DFT results

HISS predicts that V_O with added F near the a-HfO2/a-In3GaZn2O8 interface (1.2 Å from interface 1 on the amorphous In3GaZn2O8 side) (remark: one site in one model; shallow levels aren't counted) has an only stable charge state within the gap of amorphous In3GaZn2O8 of 1 e.